clean Ru(0001), reaction Ru(EtCp)2 → C14H17Ru* + H* (by C-H scission; Ru(EtCp)2 = bis(ethylcyclopentadienyl)ruthenium) at a full inhibitor layer of trichloro(propyl)silane (bound by Si(nPr)Cl3 → SiC3H7Cl* + 2 Cl*; 1.3 per nm²), less one molecule per cell,, lateral cell area: 1.57 nm² / r2SCAN+rVV10 / q_Bader of the reacting Ru atom at the transition state: 0.13 e / q_Bader of the reacting C atom at the transition state: -0.29 e / q_Bader of the reacting H atom at the transition state: -0.04 e